an Ge atom dissolved interstitially in amorphous Cu50Ta50 (initially placed in the largest voids and relaxed, averaged over sites) was studied in DFT (r2SCAN) (remark: a learned potential made the glass), where its Bader charge of Ge (at rest) equals -0.58 e, its Bader volume of Ge (at rest) equals 15.9 Å³, its magnetic moment of Ge (at rest) equals 0 μB and its distance from Ge to its nearest atom (at rest) equals 2.32 Å.
Within DFT (r2SCAN), C on Ge's site next to S on Ge's site in diamond-cubic Ge in Fd-3m (at the measured lattice, charge 0) is found to have a Bader charge of Ge (mean over 3 atoms 2.7 Å from the defect's centre) of 0.46 e, a Bader charge of Ge (mean over 3 atoms 3.3 Å from the defect's centre) of 0.25 e, a Bader charge of Ge (mean over 2 atoms 4.0 Å from the defect's centre) of -0.01 e, a Bader charge of Ge (mean over 3 atoms 4.9 Å from the defect's centre) of 0.00 e, a Bader charge of Ge (mean over 3 atoms 5.3 Å from the defect's centre) of 0.00 e and a Bader charge of Ge (mean over 2 atoms 5.6 Å from the defect's centre) of -0.01 e.